Crystal & Case & Method & Remark & Result \\
\hline
a-HfO$_2$ (6.7 OH/nm²) & reaction O-H* + HfCl4 → O-HfCl3* + HCl at a full inhibitor layer of trimethoxy(propyl)silane (bound by Si(nPr)(OMe)3 + H* → SiC5H13O2* + CH4O; 2.5 per nm²), less one molecule per cell,, 1.19 nm² periodic slab, gas held at 10 Pa & transition-state theory on ωB97M-V//r2SCAN+rVV10 & not checked against measurements; one patch of a glass that a learned potential made; with estimated vibrations & Arrhenius activation energy of the reaction from the adsorbed state (250 °C) 0.75 eV; log10 of the rate constant of the reaction from the adsorbed state in s⁻¹ (250 °C) 5.8; log10 of the reverse rate constant in s⁻¹ (250 °C) 7.2; Arrhenius activation energy of desorption of the gaseous product (250 °C) 0.31 eV; log10 of the rate constant of desorption of the gaseous product in s⁻¹ (250 °C) 11.2; log10 of the reaction probability per collision (250 °C) 0.0 \\
bare Ru(0001) & reaction Ru(tmm)(CO)3 → Ru(tmm)(CO)2* + CO* (Ru(tmm)(CO)3 = tricarbonyl(trimethylenemethane)ruthenium) at a full inhibitor layer of trichloro(propyl)silane (bound by Si(nPr)Cl3 → SiC3H7Cl* + 2 Cl*; 1.3 per nm²), less one molecule per cell,, 1.57 nm² cell, gas at 10 Pa & transition-state theory on rev-vdW-DF2//r2SCAN+rVV10 & not checked against measurements; the inhibitors move aside, over an unknown barrier; with estimated vibrations & Arrhenius activation energy of the reaction from the adsorbed state (250 °C) 0.03 eV; log10 of the rate constant of the reaction from the adsorbed state in s⁻¹ (250 °C) 12.8; log10 of the reverse rate constant in s⁻¹ (250 °C) 11.0; log10 of the forward rate per site in s⁻¹, ignoring the reverse reaction (250 °C) 4.2 \\
amorphous Al2O3 with 7.2 OH per nm², carrying the product of MoCl5 → MoCl4* + Cl* (with one of the surface's O pulled off it and onto the Mo in the product's settled form, so that the unit has no bond to the surface) & reaction MoOCl4* + H2 → MoHOCl3* + HCl, 1.11 nm² periodic slab, gas held at 10 Pa & transition-state theory on r2SCAN+rVV10 & not checked against measurements; one patch of a glass that a learned potential made; the precursor's own reaction is doubtful; the slab has a lower form & Arrhenius activation energy of the reaction from the adsorbed state (250 °C) 1.00 eV; log10 of the prefactor of the reaction from the adsorbed state in s⁻¹ (250 °C) 9.6; log10 of the rate constant of the reaction from the adsorbed state in s⁻¹ (250 °C) -0.1; log10 of the reverse rate constant in s⁻¹ (250 °C) 11.0; Arrhenius activation energy of desorption of the gaseous product (250 °C) 0.45 eV; log10 of the prefactor of desorption of the gaseous product in s⁻¹ (250 °C) 15.3 \\
clean Mo(110) & reaction MoO2(acac)2 → C10H13MoO6* + H* (by C-H scission; MoO2(acac)2 = bis(acetylacetonato)dioxomolybdenum) at a full inhibitor layer of aniline (bound by aniline → C6H6N* + ½ H2; 2.6 per nm²), less one molecule per cell,, 1.54 nm² periodic slab, gas held at 10 Pa & transition-state theory on rev-vdW-DF2//r2SCAN+rVV10 & not checked against measurements; its electronic state is in doubt; with estimated vibrations & Arrhenius activation energy of the reaction from the adsorbed state (250 °C) 1.05 eV; log10 of the rate constant of the reaction from the adsorbed state in s⁻¹ (250 °C) 2.9; log10 of the reverse rate constant in s⁻¹ (250 °C) 5.9; log10 of the reaction probability per collision (250 °C) 0.0 \\
H/Si(100)-(2×1) at one H per dimer atom & reaction MoO2Br2 → MoOBr2(H)* + O* (in which its Mo-O bond parts, with what it took from the surface in brackets), 1.18 nm² periodic slab, gas held at 10 Pa & transition-state theory on r2SCAN+rVV10 & this method missed its lab check on sticking probabilities & Arrhenius activation energy of the reaction from the adsorbed state (250 °C) 0.85 eV; log10 of the prefactor of the reaction from the adsorbed state in s⁻¹ (250 °C) 11.8; log10 of the rate constant of the reaction from the adsorbed state in s⁻¹ (250 °C) 3.6; log10 of the reverse rate constant in s⁻¹ (250 °C) -4.8; log10 of the reaction probability per collision (250 °C) -9.9 \\
a-TiO$_2$ (4.1 OH/nm²) & reaction O-H* + MoOCl4 → O-MoOCl3* + HCl, 1.46 nm² periodic slab, gas held at 10 Pa & transition-state theory on optB88-vdW//r2SCAN+rVV10 & r2SCAN+rVV10 missed its lab check on sticking probabilities; a lower path may exist; one patch of a glass that a learned potential made; with estimated vibrations & Arrhenius activation energy of the reaction from the adsorbed state (250 °C) 0.44 eV; log10 of the rate constant of the reaction from the adsorbed state in s⁻¹ (250 °C) 8.3; log10 of the reverse rate constant in s⁻¹ (250 °C) 6.8; log10 of the reaction probability per collision (250 °C) -0.1 \\
a-SiO$_2$ (4.1 OH/nm²) & reaction [C7H17NO2Si]H* + MoO2Cl2 → [C7H17NO2Si]MoO2Cl* + HCl at a full inhibitor layer of (3-aminopropyl)triethoxysilane (bound by APTES + H* → SiC7H18NO2* + C2H6O; 1.4 per nm²), less one molecule per cell,, 1.45 nm² periodic slab, gas held at 10 Pa & transition-state theory on ωB97M-V//r2SCAN+rVV10 & not checked against measurements; one patch of a glass that a learned potential made; the slab has a lower form; with estimated vibrations & Arrhenius activation energy of the reaction from the adsorbed state (400 °C) 1.43 eV; log10 of the rate constant of the reaction from the adsorbed state in s⁻¹ (400 °C) 3.3; log10 of the reverse rate constant in s⁻¹ (400 °C) 10.9; log10 of the reaction probability per collision (400 °C) -5.5 \\
amorphous Si$_3$N$_4$ surface with 4.3 NH$_2$ nm⁻² and 4.3 NH nm⁻² & reaction N-H* + EtI → N-C2H5* + HI (EtI = iodoethane), 1.16 nm² periodic slab, gas held at 10 Pa & transition-state theory on r2SCAN+rVV10 & this method missed its lab check on sticking probabilities; its edge-sharing tetrahedra may be unusually reactive; one patch of a glass that a learned potential made; the slab has a lower form & Arrhenius activation energy of the reaction from the adsorbed state (250 °C) 1.23 eV; log10 of the prefactor of the reaction from the adsorbed state in s⁻¹ (250 °C) 12.7; log10 of the rate constant of the reaction from the adsorbed state in s⁻¹ (250 °C) 0.9; log10 of the reaction probability per collision (250 °C) -10.8 \\
bare TiN(100) surface & reaction [C4H9S]* + Mo(cht)(CO)3 → [C4H9S]Mo(cht)(CO)2* + CO (Mo(cht)(CO)3 = tricarbonyl(cycloheptatriene)molybdenum) at a full inhibitor layer of butanethiol (bound by BuSH → C4H9S* + ½ H2; 5.6 per nm²), 1.78 nm² periodic slab, gas held at 10 Pa & transition-state theory on r2SCAN+rVV10 & not checked against measurements; from a constrained structure, not a true saddle; its electronic state is in doubt; the reference layer relaxed to a lower form; with estimated vibrations & Arrhenius activation energy of the reaction from the adsorbed state (250 °C) 5.13 eV; log10 of the prefactor of the reaction from the adsorbed state in s⁻¹ (250 °C) 10.8; log10 of the rate constant of the reaction from the adsorbed state in s⁻¹ (250 °C) -38.6 \\
a-Ta$_2$O$_5$ (4.7 OH/nm²) & reaction O-H* + RuCp2 → O-Ru(C5H5)* + CpH (RuCp2 = bis(cyclopentadienyl)ruthenium), 1.27 nm² periodic slab, gas held at 10 Pa & transition-state theory on optB88-vdW//r2SCAN+rVV10 & r2SCAN+rVV10 missed its lab check on sticking probabilities; one patch of a glass that a learned potential made; the slab has a lower form & Arrhenius activation energy of the reaction from the adsorbed state (250 °C) 1.18 eV; log10 of the rate constant of the reaction from the adsorbed state in s⁻¹ (250 °C) 0.7; log10 of the reverse rate constant in s⁻¹ (250 °C) 9.1; log10 of the reaction probability per collision (250 °C) -9.3 \\
model native oxide of W: a-WO$_3$, 4.1 OH nm⁻² & reaction O-H* + MoO2Cl2 → O-MoO2Cl* + HCl at a full inhibitor layer of (dimethylamino)trimethylsilane (bound by SiMe3(NMe2) + H* → SiC3H9* + C2H7N; 2.7 per nm²), 1.46 nm² periodic slab, gas held at 10 Pa & transition-state theory on r2SCAN+rVV10 & not checked against measurements; from a constrained structure, not a true saddle; one patch of a glass that a learned potential made; the products lie above the transition state; with estimated vibrations & Arrhenius activation energy of the reaction from the adsorbed state (400 °C) 1.22 eV; log10 of the prefactor of the reaction from the adsorbed state in s⁻¹ (400 °C) 11.8; log10 of the rate constant of the reaction from the adsorbed state in s⁻¹ (400 °C) 2.6; log10 of the reaction probability per collision (400 °C) -12.5 \\
Cu$_2$O(100) with 5.6 bridging OH/nm² (model of native copper oxide) & reaction O-H* + MoO2Br2 → O-MoO2Br* + HBr, 1.43 nm² periodic slab, gas held at 10 Pa & transition-state theory on r2SCAN+rVV10 & this method missed its lab check on sticking probabilities; an electron probably moves on adsorption; the path was followed in a higher electronic state & Arrhenius activation energy of the reaction from the adsorbed state (250 °C) 0.74 eV; log10 of the prefactor of the reaction from the adsorbed state in s⁻¹ (250 °C) 13.0; log10 of the rate constant of the reaction from the adsorbed state in s⁻¹ (250 °C) 5.8 \\
clean W(110) & reaction MoOCl4 → MoOCl3* + Cl* at a full inhibitor layer of butanethiol (bound by BuSH → C4H9* + S* + ½ H2; 2.7 per nm²), less one molecule per cell,, 1.48 nm² periodic slab, gas held at 10 Pa & transition-state theory on r2SCAN+rVV10 & not checked against measurements; with estimated vibrations & Arrhenius activation energy of the reaction from the adsorbed state (400 °C) 0.15 eV; log10 of the prefactor of the reaction from the adsorbed state in s⁻¹ (400 °C) 13.2; log10 of the rate constant of the reaction from the adsorbed state in s⁻¹ (400 °C) 12.1; log10 of the forward rate per site in s⁻¹, ignoring the reverse reaction (400 °C) 4.1 \\
AlN(0001) surface terminated by NH$_2$ on three quarters of the top Al and by NH$_3$ on the remaining quarter & reaction N-H* + HfI4 → N-HfI3* + HI, 1.00 nm² periodic slab, gas held at 10 Pa & transition-state theory on HSE06-D3(BJ)//r2SCAN+rVV10 & r2SCAN+rVV10 missed its lab check on sticking probabilities; the polar slab has an unscreened field & Arrhenius activation energy of the reaction from the adsorbed state (250 °C) 0.43 eV; log10 of the rate constant of the reaction from the adsorbed state in s⁻¹ (250 °C) 8.6; log10 of the reaction probability per collision (250 °C) 0.0 \\